Calculated properties

formula  space group  system  method  remark  isotropic ⁷³Ge hyperfine coupling a [MHz]  axial ⁷³Ge hyperfine coupling b (A∥ = a + 2b) [MHz]
zinc-blende SiGe  F-43m  Sn on Ge's site next to a vacancy of Si, an ordered alloy, charge +1, spin 1/2, about Cs symmetry, nucleus: Ge with 3 Si at 2.40 to 2.44 Å, 3.86 Å from the atom with the most spin, mean of 2 alike  r2SCAN on HSE06 geometries  sensitive to the k-mesh; rough, as it's sensitive to the k-mesh; the isotropic part lacks core polarization  -20.3  -3.64